When Ta2O5 in Cmmm, No. 65 (under 1.5 GPa) is calculated with GGA-PBEsol, the K_0 is 237 GPa.

When Cs2PbZn2Te4 in C2/m, No. 12 is calculated with MACE-MPA-0+D3(BJ) (machine-learned potential), the lowest optical phonon frequency at Γ (imaginary shown as negative) is 34.31 cm-1.

We ran B3PW91 on Zn2Pb3Te5 in I-4m2 and found that its computed lowest direct band-gap energy E_dir is 1.550 eV.

We ran GGA-PBEsol on BaAg2Sn3 in P6/mmm, No. 191 and found that its lowest optical phonon frequency at Γ (imaginary shown as negative) is 33.04 cm-1.

We ran optB88-vdW on Hf2Ir2BiSb in P-4m2, No. 115 and found that its formation energy is -0.67 eV/atom.

When Ge2Sb2O in Cmc2_1, No. 36 is calculated with optB86b-vdW (remark: doubtful: it relaxed to a cell whose proportions differ from the given one's by over 8%), the formation energy is -0.30 eV/atom.

We ran r²SCAN on Ag2ScSn in P4/mmm, No. 123 and found that its average volume per atom is 19.9 Å³/atom.

We ran MS-B86bl on Fe6IrRh2Au3 in C2/m, No. 12 and found that its net magnetization is 1.77 μ_B/atom.

When Ca3Sn2PbS6 in C2/m is calculated with optB86b-vdW (remark: doubtful: it includes the strain energy of another functional's geometry), the formation energy is -1.49 eV/atom.

We ran SG4 on CaAg2Zn2 in I4/mmm, No. 139 and found that its K_0 is 67 GPa.

We ran EAM (force field) on Ta5Pd2 in I4/mmm, No. 139 (under biaxial strain of +2.4% in the (001) plane) and found that its E(ε) − E(0) is 10.00 meV atom⁻¹ and its mean biaxial stress (tension positive) is 3.896 GPa.

When InCu2SiS4 in I-42m, No. 121 is calculated with GGA-PBEsol, the formation energy is -0.45 eV/atom.

When BaCa2P2 in P-3m1, No. 164 is calculated with GGA-PBEsol (remark: without LO-TO splitting), the top zone-centre optical mode is 247 cm-1.

We ran LDA (VWN) on SrPt3Ag2 in P6/mmm, No. 191 and found that its computed bandgap is 0.00 eV.

When Ta2AgBr12 in P-1, No. 2 is calculated with r²SCAN+D3(BJ) (remark: doubtful: two programs disagree under rVV10), the ρ is 5.298 g/cc.

We ran HSE on LiAg5Sb2O8 in P-4, No. 81 and found that its average volume per atom is 15.2 Å³/atom.

We ran WC on Y2ZnIn in P4/mmm, No. 123 (under uniaxial strain of +1.2% in the [001] direction) and found that its electronic density of states near the Fermi level (within about 0.2 eV) is 0.752 states/eV per atom and its average Fermi velocity is 3.167 10⁵ m/s.

We ran HSE on MgTi2Cu3 in P4/mmm, No. 123 and found that its average volume per atom is 15.0 Å³/atom.

When BaPdInSn in R3m is calculated with r²SCAN, the formation energy is -0.67 eV/atom.

We ran GGA-PBEsol on YTlGeCl6 in P312, No. 149 (in the YTlGeBr6 lattice) and found that its lowest optical phonon frequency at Γ (imaginary shown as negative) is -32.68 cm-1, its mean clamped-ion dielectric constant is 3.333, its orientationally averaged refractive index in the long-wavelength limit is 1.825 and its n_e − n_o is -0.144.

We ran r²SCAN+rVV10 on CoRu2Cu in P4/mmm and found that its electronic density of states near the Fermi level (within about 0.4 eV) is 1.151 states/eV per atom, its degree of spin polarisation around E_F is 3.76 % and its largest local magnetic moment (spin contribution) is 1.406 Bohr magnetons.

When Ba2SrZrAl2O9 in P-3m1 is calculated with GGA-PBEsol, the K_0 is 154 GPa.

We ran SOGGA on ZrNiSi in P6_3mc, No. 186 (in the TiNiSi lattice) and found that its electronic density of states near the Fermi level (within about 0.2 eV) is 0.272 states/eV per atom.

We ran SevenNet-l3i5 (machine-learned potential) on Zn2LaAs2 in P-3m1, No. 164 and found that its K_0 is 66 GPa.

When Sr6Te3S2Se in C2 is calculated with r²SCAN, the mean clamped-ion dielectric constant is 4.920 and the orientationally averaged refractive index in the long-wavelength limit is 2.218.

When CNH6F in R3m (+1.5% biaxial strain in the (0001) plane, other dimensions held) is calculated with r²SCAN+D3(BJ), the E(ε) − E(0) is 0.807 meV atom⁻¹ and the mean biaxial stress (tension positive) is 1.031 GPa.

When CrFePt2Pd2Cu2 in C222, No. 21 is calculated with HSE (remark: not the ground state), the formation energy is -0.35 eV/atom.

We ran r²SCAN on Ca3Al in Pm-3m, No. 221 and found that its average volume per atom is 31.9 Å³/atom.

We ran GGA-PBEsol on Li2AgSn in F-43m and found that its ρ(300 K) is 8.6 μΩ·cm.

We ran GGA-PBEsol on CdB2O4 in Cccm, No. 66 and found that its Debye temperature (elastic) is 529.9 K.

We ran r²SCAN on PdSn in P6_3/mmc, No. 194 and found that its lowest optical phonon frequency at Γ (imaginary shown as negative) is 104.3 cm-1.

We ran GGA-PBEsol on GeSe2 in I-42d (+3% biaxial strain in the (110) plane, other dimensions held) and found that its total (electronic + ionic) dielectric constant is 11.3.